DFT results

According to PBEsol, NbAgCo₂Ni₂ (space group Imm2) has a mean separation ⟨d⟩ between nickel and its 6 closest neighbors of 2.352 angstrom.
According to r2SCAN, CoNiTe₄ (space group P2₁/c) has a mean separation ⟨d⟩ between nickel and its 6 closest neighbors of 2.643 angstrom and a mean separation ⟨d⟩ between cobalt and its 6 closest neighbors of 2.585 angstrom.